Computed values

compound & symmetry & system & method & remark & result \\
\hline
MoZrTa₂Si₂ & No. 42 & - & vdW-DF-cx & doubtful: it includes the strain energy of another functional's geometry & formation enthalpy -0.54 eV/atom \\
In₂SnSe & No. 122 & - & PBEsol & - & formation enthalpy -0.17 eV/atom \\
WRu₂Ni & No. 123 & - & HSE06 & - & formation enthalpy -0.03 eV/atom \\
V₄WFe & No. 65 & - & LDA & - & density of states N(E) averaged over approximately EF ± 0.2 eV 0.568 states/eV per atom \\
isokite (CaMgPO₄F) & - & - & r²SCAN & - & shortest Mg–neighbor distance in the first coordination shell 1.878 Å; maximum first-shell bond length around magnesium 2.125 Å \\
PtCu₂ & No. 225 & - & HSE12s & without LO-TO splitting & ω_max(Γ) 186 cm-1 \\
EuZnSi & No. 194 & - & PBEsol & - & net magnetic moment μ 2.33 μB/atom \\
Sr₂MgS₃ & No. 164 & - & PBEsol & - & hole effective mass (harmonic mean over directions) 0.488 m0; Hill shear modulus 33.60 GPa; Young's modulus (Voigt–Reuss–Hill average) 84.83 GPa; elastic stiffness c11 97.15 GPa; elastic stiffness c12 40.09 GPa \\
Ga₄AlAs₃Sb₂ & No. 160 & (101̄0) biaxial strain, ε = -2.4% & HSE06 & - & calculated min. direct gap 0.383 eV; elastic strain energy 13.19 meV per atom; average in-plane stress (σxx + σyy)/2 (tensile > 0) -3.561 GPa \\
BaMgO₂ & No. 152 & - & optPBE-vdW & - & formation enthalpy -2.85 eV/atom \\
AlBNP & Pmm2 & -2% biaxial strain in the (010) plane & HSE06 & - & V/N 10.8 Å^3/atom \\
Cs2LiSb & F-43m & - & HSE06 & - & V/N 38.9 Å^3/atom \\